ordered W0.5Mo0.5S2 (space group P2_1/m, No. 11)
functional: PBE+D3(BJ)
mean distance d_avg of the 3 nearest atoms from the S site: 2.431 Å

Ti3SiS8 (space group C2/m, No. 12)
functional: GGA-PBEsol
mean distance d_avg of the 3 nearest atoms from the S site: 2.374 Å